DFT results

According to r²SCAN+SOC, In7S10 (R32) has a SOC-induced valence-band spin splitting of 0.00 meV and an energy separation of the spin-split conduction bands of 0.00 meV. According to r2SCAN meta-GGA, Ga12 Sc1 Y3 (P4/mmm, #123) has an unscreened plasma frequency of 6.45 eV, a square root of the mean-square Fermi velocity of 8.28 ×10⁵ m/s, a ρ0λ product of 10.7 ×10⁻¹⁶ Ω m², a min. plasma freq. of 6.38 eV, a maximum Drude plasma frequency of 6.48 eV and a resistivity–mean free path product along the best axis of 10.6 ×10⁻¹⁶ Ω m².